[LAK on r2SCAN geometries] InGaZnO4 with an amorphous structure, O atom (bonded to 1 In, 1 Ga and 2 Zn; 3.02 Å from the defect) at an O vacancy holding one H (charge +1; as H on metal; the missing O was bonded to 2 In and 1 Zn; nearest metals In at 2.1 Å, In at 2.1 Å, Zn at 2.3 Å, Ga at 2.9 Å and Zn at 3.1 Å) (remark: such values missed their lab check; a learned potential made the glass; the structure isn't a minimum in HSE06): NQCC C_Q for ¹⁷O = 2.84 MHz